DFT results

Ge2SnCl4F4 [C2/m] | HSE06 hybrid DFT (remark: doubtful: it includes the strain energy of another functional's geometry) | E_f -1.56 eV/atom
BaPtO3 (barium platinate) [P6_3mc] | r2SCAN meta-GGA | E_f -1.74 eV/atom
YSiTe3 [P-31m], freestanding sheet, 1 ML | optB88-vdW (remark: doubtful: it includes the strain energy of another functional's geometry) | E_f -0.72 eV/atom
Si2SSe3 [C2/m] | BEEF-vdW (remark: doubtful: it includes the strain energy of another functional's geometry) | E_f -0.51 eV/atom